DFT results

Within PBEsol, TaNbRu5Co (Immm) (+3% uniaxial strain along [100]) is found to have a density of states N(E) averaged over approximately E_F ± 0.2 eV of 1.208 states/eV per atom.
ordered Hf0.5Ti0.5B (Pmc21) was studied in PBE, where its density of states N(E) averaged over approximately E_F ± 0.2 eV equals 0.498 states/eV per atom.
Within rSCAN, CrHfN3Ti (Imm2) (+2% biaxial strain in the (001) plane, other dimensions held) is found to have a density of states N(E) averaged over approximately E_F ± 0.2 eV of 0.310 states/eV per atom, an electron spin polarization in an energy window around E_F of -26.48 % and a highest spin magnetic moment among all atomic sites of 2.812 μ_B.
Mn2PF (R-3m) was studied in PBEsol (remark: not the ground state), where its density of states N(E) averaged over approximately E_F ± 0.2 eV equals 0.697 states/eV per atom, its mean magnitude of the group velocity on the Fermi surface equals 3.074 10⁵ m/s, its electron spin polarization in an energy window around E_F equals -29.99 % and its highest spin magnetic moment among all atomic sites equals 3.417 μ_B.